Simulation summary

Formula; Space group; System; expt.; Method; Remark; Result
Au7 Zn1; #225; -; -; hybrid DFT (HSE06); -; calculated bandgap energy 0.00 eV
triiron tetraselenide; #227; at 5 GPa; Fe3Se4 (monoclinic, pseudo NiAs type, C2/m) at ambient pressure: ordered moment = 2.27 μB (powder, for Fe, 4.2 K, Fe(2) site, 4(i), neutron diffraction); hybrid DFT (HSE06); doubtful: the cell isn't fully relaxed; "density of electronic states g(E) within roughly 0.4 eV on either side of the Fermi level 0.283 states/eV per atom; near-E_F spin polarization 57.32 %; maximum spin magnetic moment on a single atom 3.851 μB"
Ag1 Au2 Zn1; #166; -; -; r²SCAN+D3(BJ); -; "density of electronic states g(E) within roughly 0.2 eV on either side of the Fermi level 0.270 states/eV per atom; mean magnitude of the group velocity on the Fermi surface 11.35 10⁵ m/s; Drude plasma energy ħω_p averaged over directions 8.244 eV; intraband plasma energy for polarisation parallel to the basal plane 7.959 eV; Drude plasma energy ħω_p along the c axis 8.786 eV; ρ × λ (directional average) 9.771 10⁻¹⁶ Ω m²"
Ca2HgSi; Fm-3m; -; -; DFT (r2SCAN); -; minimum optical phonon frequency ω_min at the Γ point (imaginary modes negative) 84.81 cm⁻¹
As3 Ga2 In4 P3; #156; -; -; r²SCAN+rVV10; -; average electron effective mass 0.05 m_0
Mg2Zn3O5; I4/mmm; -; -; DFT (r2SCAN); -; "a-axis length 3.003 Å; cell parameter along the c axis 21.20 Å; ρ 5.639 g/cc; mean nearest-neighbour distance 2.115 Å"
In1 Ni6 Ta1; #123; -; -; DFT (r2SCAN); -; average volume per atom 12.3 Å³ per atom
YPd2Ga; Fm-3m; -; -; DFT-PBEsol; -; minimum optical phonon frequency ω_min at the Γ point (imaginary modes negative) 79.26 cm⁻¹